Simulation summary

| Compound | Symmetry | Method | Result |
|---|---|---|---|
| orthorhombic MoV₂Ta₃ | Cmmm | r²SCAN | net magnetic moment μ 0.00 Bohr magnetons per atom |
| orthorhombic In₄Rh₄La₃ | Immm | r²SCAN | 5s orbital population per In atom (occupied states) 1.1; mean energy of the filled indium 5s states measured from the Fermi level -5.84 eV; 5p orbital population per In atom (occupied states) 1.9; mean energy of the filled indium 5p states measured from the Fermi level -2.69 eV |
| Bi2CoTiO6 | R3 | r2SCAN+U | abs(m_spin) on Co (SOC) 2.58 Bohr magnetons |
| cubic Ru₂VSc | Fm3̄m | r²SCAN | density of states at the Fermi level 0.19 per eV per atom |
| Pt2NiIn | P4/mmm | r²SCAN | worst-axis resistivity scaling figure of merit ρ_0 × λ 13.2 ×10⁻¹⁶ Ω m²; charge-current spin polarization P_j 10 % |
| rhombohedral InPd₃Na₂ | R3̄m | r²SCAN | mean Bader basin volume V_Bader of Na 9.3 Å^3; mean Bader basin volume V_Bader of Pd 24.8 Å^3; mean Bader basin volume V_Bader of In 22.1 Å^3 |
| monoclinic CoCa₂SbO₆ | P2₁/c | r2SCAN+U | 3d orbital population per Co atom (occupied states) 6.8; barycentre of the filled part of the Co 3d band referenced to the valence band edge E_v -4.74 eV; 5s orbital population per Sb atom (occupied states) 0.7; barycentre of the filled part of the Sb 5s band referenced to the valence band edge E_v -7.98 eV; 5p orbital population per Sb atom (occupied states) 1.1; barycentre of the filled part of the Sb 5p band referenced to the valence band edge E_v -4.54 eV |
| tetragonal Zn₃Pt₄MgSr₂ | P4̄m2 | r²SCAN | average Bader charge of Sr 1.43 e; average Bader charge of Mg 1.54 e; average Bader charge of Pt -1.31 e; average Bader charge of Zn 0.28 e |
| C10H10OS | P-1 | r2SCAN+rVV10 | first-neighbor distance r(C–H) 1.07 Å; NN C–C separation 1.21 Å; first-neighbor distance r(C–O) 1.36 Å; first-neighbor distance r(C–S) 1.77 Å |
| cubic GaTa₆Sb | Pm3̄ | r²SCAN | Ta 5d partial density of states at the Fermi level per eV per Ta atom 1.44; Ga 4s partial density of states at the Fermi level per eV per Ga atom 0.029; Ga 4p partial density of states at the Fermi level per eV per Ga atom 0.31; Sb 5s partial density of states at the Fermi level per eV per Sb atom 0.025; Sb 5p partial density of states at the Fermi level per eV per Sb atom 0.17 |
| YZrAu | P21/m | r²SCAN | formation enthalpy -0.56 eV per atom |
| tetragonal RuLa₂ | P4₂/mnm | r²SCAN | optical dielectric constant (real part, 633 nm) -0.04; imaginary relative permittivity (2nk) at 633 nm 21 |
| monoclinic InAu₂FeO₆ | C2/c | r2SCAN+U | electric field gradient V_zz at Fe 7.29 ×10²¹ V/m²; Fe-site field-gradient asymmetry parameter 0.15; electric field gradient V_zz at In 17.8 ×10²¹ V/m²; In-site field-gradient asymmetry parameter 0.43; magnitude of the In quadrupole coupling constant 332 MHz; position of the highest-frequency peak in the indium NQR spectrum 54.4 MHz |
| orthorhombic MoLa₃O₇ | Cmcm | r2SCAN+U | pressure coefficient of the band gap dE_g/dP -6.0 meV/GPa; calculated volume deformation potential of the band gap a_V 0.89 eV; calculated direct band gap deformation potential ∂E_g,dir/∂ln V 0.81 eV; log-log slope of magnetic moment versus volume 0.24; bulk modulus under hydrostatic loading 149 GPa |
| rhombohedral W₃PaCs₂O₁₂ | R3̄m | r²SCAN | electric field gradient V_zz at Cs -0.56 ×10²¹ V/m²; Cs-site field-gradient asymmetry parameter 0.00; magnitude of the Cs quadrupole coupling constant 0.046 MHz; position of the highest-frequency peak in the cesium NQR spectrum 0.010 MHz; electric field gradient V_zz at W -11.3 ×10²¹ V/m²; W-site field-gradient asymmetry parameter 0.86 |
| LaPt2P2 | P4/nmm | r²SCAN | L* 71; a* value 2; CIELAB b* 0.00; chroma C* 2 |
| monoclinic K₅RbCl₆ | C2/m | r2SCAN+rVV10 | energy above hull (E_hull) 4 meV per atom; E_coh 3.39 eV per atom; density 2.20 g/cm^3 |
| Mn2NbV3O12 | P1 | HSE06 | calculated energy gap 2.44 eV |
| tetragonal Sc₂Gd₂Si₂C | I4/mmm | r²SCAN | density of states at the Fermi level 0.075 per eV per atom |
| monoclinic CuSrCsBr₄ | P2₁/m | r2SCAN+rVV10 shifted to the HSE06 gap | static index of refraction (electronic only) 1.81; ion-clamped dielectric constant 3.27; optical constant n at 589 nm 1.84; birefringence Δn at long wavelengths 0.036; birefringence (λ = 589 nm) 0.039; Abbe value 34 |
| K2Pb2O3 | I213 | HSE06 | calculated direct band gap 2.44 eV; bandgap calculated with spin–orbit coupling (SOC) 1.75 eV; calculated smallest same-k valence-to-conduction gap with SOC 1.77 eV |
| tetragonal Pd₃MnTi₈ | P4/mmm | r²SCAN | mean Bader basin volume V_Bader of Ti 13.0 Å^3; mean Bader basin volume V_Bader of Mn 18.5 Å^3; mean Bader basin volume V_Bader of Pd 21.7 Å^3 |
| Ba5LaSe6 | C2/m | r2SCAN+rVV10 | 46 component of the elastic stiffness tensor in Voigt notation 14.5 GPa |
| SnGe2Te3 | P-3m1 | r2SCAN+rVV10 | 5s orbital population per Sn atom (occupied states) 1.9; barycentre of the filled part of the Sn 5s band referenced to the valence band edge E_v -6.70 eV; 5p orbital population per Sn atom (occupied states) 2.0; 4s orbital population per Ge atom (occupied states) 1.9; barycentre of the filled part of the Ge 4s band referenced to the valence band edge E_v -7.90 eV; 4p orbital population per Ge atom (occupied states) 2.2 |
| orthorhombic PuMnBa₂Se₅ | Cmc2₁ | r2SCAN+rVV10 | formation enthalpy -1.84 eV per atom |
| monoclinic In₆ICl₅ | C2/m | r2SCAN+rVV10 | mean Bader basin volume V_Bader of In 28.5 Å^3; mean Bader basin volume V_Bader of I 45.0 Å^3; mean Bader basin volume V_Bader of Cl 30.2 Å^3 |
| hexagonal Co₁₁Sm₃B₄ | P6/mmm | r²SCAN | B site magnetic moment without 4f moments -0.03 Bohr magnetons |
| trigonal zirconium molybdate | P3̄1c | r2SCAN+rVV10 shifted to the HSE06 gap | static index of refraction (electronic only) 2.05; ion-clamped dielectric constant 4.19; optical constant n at 589 nm 2.11; birefringence Δn at long wavelengths 0.046; birefringence (λ = 589 nm) 0.049; Abbe value 24 |
| monoclinic Cs₃VO₁₀S₂ | P2/c | r²SCAN | average volume per atom 19.9 A^3/atom |
| monoclinic In₆Ag₃Sr | P2₁/m | r²SCAN | worst-axis resistivity scaling figure of merit ρ_0 × λ 30.9 ×10⁻¹⁶ Ω m² |
| tetragonal Pt₃Mn | I4/mmm | r²SCAN | mean Bader basin volume V_Bader of Mn 9.7 Å^3; mean Bader basin volume V_Bader of Pt 16.8 Å^3 |
| AgIn2SbO6 | R3 | r²SCAN | hole eff. mass (ab plane) 3.9 m0; m_h* (∥ c) 31 m0 |